Calculated properties

Calculations on SnCl2F (I4/mmm) (at 6 GPa) with GGA-PBEsol (remark: doubtful: the gap is so narrow that the bands may be inverted) yield a directionally averaged hole effective mass (harmonic mean) of 0.368 m0.

Calculations on SrTaBr7 (No. 11) with DFT-LDA (remark: doubtful: the cells may differ in a second way, such as a distortion that only some of them made, so their differences needn't come from the stated change) yield a directionally averaged hole effective mass (harmonic mean) of 5.138 m0.

With GGA-PBEsol, we obtain for CaF2 (Pnma) a directionally averaged hole effective mass (harmonic mean) of 2.153 m0, a Hill shear modulus of 32.61 GPa, a Hill-averaged Young's modulus of 86.10 GPa, an isotropic Poisson ratio (VRH) of 0.320, a speed of sound (longitudinal, polycrystalline) of 5.905 km s⁻¹ and a polycrystalline shear wave velocity of 3.036 km s⁻¹. In the lab, CaF2 (cubic, Fm-3m) shows a Young's modulus of 108 GPa (polycrystal, 293 K). In the lab, CaF2 (fluorite, Fm-3m) shows a shear modulus of 42.5 GPa, a Poisson's ratio of 0.29 (isotropic polycrystal average), a longitudinal speed of sound of 6.68 km/s (isotropic polycrystalline average) and a transverse speed of sound of 3.66 km/s (polycrystal).

With DFT-LDA, we obtain for RbBrCl2 (No. 166) ((0001) biaxial strain, ε∥ = +2%, ε⊥ = 0) (remark: doubtful) a directionally averaged hole effective mass (harmonic mean) of 2.358 m0.